{"formula": "orthorhombic SnSi₃C₂Ge₂", "sg": "Pmm2, orthorhombic", "xc": "DFT (r2SCAN)", "a [Å]": 3.141, "cell parameter along the b axis [Å]": 7.821, "length of lattice vector c [Å]": 5.404, "density [g/cm3]": 4.657, "average nearest-neighbor distance ⟨d_NN⟩ [Å]": 2.078, "shortest Ge–neighbor distance in the first coordination shell [Å]": 2.385}
{"formula": "trigonal TaNbCN", "sg": "P3m1, trigonal", "xc": "DFT-PBEsol", "a [Å]": 3.008, "length of lattice vector c [Å]": 5.442, "density [g/cm3]": 11.68, "average nearest-neighbor distance ⟨d_NN⟩ [Å]": 2.197, "shortest C–neighbor distance in the first coordination shell [Å]": 2.189, "longest C–X distance (X = first-shell neighbor) [Å]": 2.190}
{"formula": "monoclinic Sc₂GaIn₃N₆", "sg": "Cm, monoclinic", "case": "(100) in-plane biaxial strain of -3%", "xc": "DFT-PBEsol", "a [Å]": 14.46, "cell parameter along the b axis [Å]": 3.126, "length of lattice vector c [Å]": 6.183, "density [g/cm3]": 7.167, "average nearest-neighbor distance ⟨d_NN⟩ [Å]": 2.174, "shortest In–neighbor distance in the first coordination shell [Å]": 2.198}
{"formula": "monoclinic HfTaSi₂O₈", "sg": "C2/m, monoclinic", "case": "(100) in-plane biaxial strain of -2.25%", "xc": "r²SCAN+D3(BJ)", "a [Å]": 14.91, "cell parameter along the b axis [Å]": 2.839, "length of lattice vector c [Å]": 6.770, "density [g/cm3]": 6.302, "average nearest-neighbor distance ⟨d_NN⟩ [Å]": 1.754, "shortest Ta–neighbor distance in the first coordination shell [Å]": 1.952}